First-principles data

third transition state in the aqueous cleavage of the Zr-O bond of ZrF3-OSi(OH)3 (a cluster model of a silicate of Zr) by HF with H3O⁺, 3 further explicit waters, etchant at 1 mol/L, its parts already together, a path on which the metal first binds the new group; at this point: H transfer / B3LYP-D4/C-PCM / internuclear distance of the scissile Zr–O bond to the leaving group 2.205 Å / unsigned wavenumber of the imaginary mode 598 1/cm
Int-1 on the aqueous F⁻ pathway breaking the Zr-O bond of the cluster Zr(OH)F₂-OZr(OH)₃ (model of ZrO₂), 3 further explicit waters, etchant at 1 mol/L, a path on which the metal first binds the new group; at this point: with the bond whole and a new group other than water on the metal / B3LYP-D4/C-PCM / internuclear distance of the scissile Zr–O bond to the leaving group 2.005 Å
second intermediate in the aqueous cleavage of the Zr-O bond of Zr(OH)3-OZr(OH)3 (a cluster model of ZrO2) by oxalic acid, 3 further explicit waters, etchant at 1 mol/L, a path on which the metal first binds the new group; at this point: with the bond whole and a new group other than water on the metal / B3LYP-D4/C-PCM / internuclear distance of the scissile Zr–O bond to the leaving group 2.129 Å